Formula; Symmetry; Method; Elastic tensor component C33 [GPa]; Elastic tensor component C44 [GPa]; Elastic tensor component C66 [GPa]
rhombohedral Bi2Se3; R-3m; vdW-DF3-opt2; 43.0; 26.2; 30.3
cobalt carbonate (CoCO₃); R-3c; BEEF-vdW; 130; 40.1; 57.8